## Cu4Ni (C2/m, #12), on the lattice of Cu4Al
HSE06 results
density of states N(E) averaged over approximately EF ± 0.2 eV: 0.310 states/eV per atom

## ScInTe2 (C2/m, #12)
r2SCAN results
lattice parameter a: 7.329 angstrom
length of lattice vector b: 4.232 angstrom
c-axis lattice parameter: 8.327 angstrom
ρ: 5.581 g cm⁻³
mean nearest-neighbour (NN) spacing: 3.059 angstrom
average distance from In to its 6 nearest neighbors: 3.365 angstrom

## HfPt (P2_1/m, #11)
WC results
remark: doubtful: it includes the strain energy of another functional's geometry
ΔEf: -1.13 eV/atom
experiment: HfPt (phase not stated): formation enthalpy = -1.175 eV/atom (crystal structure not reported)

## LuSc5N6 (P-3m1)
r2SCAN+SOC results
ΔEf: -2.17 eV/atom

## LiAl2BiO6 (R3)
PBEsol results
C44: 78.26 GPa
maximum phonon frequency at Γ (simulation cell): 689.6 cm^-1
VRH Poisson's ratio: 0.260
longitudinal wave velocity of the polycrystalline aggregate: 6.634 km/s
shear sound speed (polycrystalline): 3.780 km/s
Debye temperature from elastic wave velocities: 580.7 K

## TiWAl (P63/mmc)
r2SCAN results
volume: 15.5 Å3/atom

## ordered In0.5Ga0.5P0.75Sb0.25 (Cmm2, #35)
r2SCAN results
longitudinal wave velocity of the polycrystalline aggregate: 4.936 km/s
shear sound speed (polycrystalline): 2.803 km/s
Debye temperature from elastic wave velocities: 317.4 K

## NaSr2InI2Br4 (P1, #1)
HSE06 results
remark: doubtful: it includes the strain energy of another functional's geometry
ΔE_mix vs. R3 NaSr2InBr6 and R3 NaSr2InI6: 5.678 meV atom⁻¹